{"compound": "palladium dioxide", "space_group": "No. 164", "method": "r2SCAN+D3(BJ)", "lowest optical phonon frequency at Γ (imaginary shown as negative) [1/cm]": 512.8, "lattice thermal conductivity at room temperature, averaged over x, y and z [W m-1 K-1]": 207.9, "phonon thermal conductivity κph in the plane normal to c at room temperature [W m-1 K-1]": 308.8, "average κL at room temperature (isotopically pure) [W m-1 K-1]": 257.4}
{"compound": "Rb3TlCl4", "space_group": "No. 139", "system": "under biaxial strain of +3% in the (100) plane", "method": "r2SCAN+SOC", "strain-induced change in total energy [meV/atom]": 8.092, "mean in-plane stress (negative in compression) [GPa]": 1.118}
{"compound": "Sc2OSeF2", "space_group": "No. 166", "method": "HSE06", "ρ [g/cm^3]": 4.678, "nearest-neighbor distance averaged over all atoms [Å]": 2.229, "length of lattice vector a [Å]": 3.680, "c-axis length [Å]": 40.48, "d_avg (Sc site to first-shell neighbours) [Å]": 2.202}
{"compound": "Mg2BN2I", "space_group": "C2/c", "method": "HSE06", "ρ [g/cm^3]": 3.613, "nearest-neighbor distance averaged over all atoms [Å]": 1.860, "length of lattice vector a [Å]": 9.399, "cell parameter along the b axis [Å]": 6.762, "c-axis length [Å]": 6.583, "lattice angle β of the conventional cell [degrees]": 109.7}
{"compound": "Al2PSb", "space_group": "R3m", "system": "at 1 GPa", "method": "PBE0-1/3", "calculated bandgap [eV]": 2.05}
{"compound": "InGeSb", "space_group": "No. 198", "method": "HISS", "calculated bandgap [eV]": 0.00}
{"compound": "EuNi3", "space_group": "No. 166", "method": "HSE06", "calculated bandgap [eV]": 0.00}
{"compound": "Sc2LuAlO6", "space_group": "R-3", "method": "r2SCAN+D3(BJ)", "calculated minimum direct band gap [eV]": 5.059}
{"compound": "Ir2ZnGa", "space_group": "No. 123", "method": "PBEsol", "ΔEf [eV/atom]": -0.33}
{"compound": "SrAgSeCl", "space_group": "No. 129", "method": "PBEsol", "hole conductivity effective mass (directional harmonic mean) [m0]": 0.600, "polycrystalline shear modulus in the Voigt-Reuss-Hill approximation [GPa]": 19.98, "E_Hill [GPa]": 52.24, "c11 [GPa]": 80.01, "c12 [GPa]": 28.25}
{"compound": "SrCaRh4Sn4", "space_group": "No. 65", "system": "+3% uniaxial strain parallel to [001]", "method": "PET-OMAD-S (machine-learned potential)", "lowest optical phonon frequency at Γ (imaginary shown as negative) [1/cm]": 42.51}
{"compound": "Ga3P2As", "space_group": "No. 21", "method": "PET-OMAD-S (machine-learned potential)", "lattice thermal conductivity at room temperature, averaged over x, y and z [W m-1 K-1]": 29.57, "average κL at room temperature (isotopically pure) [W m-1 K-1]": 30.25}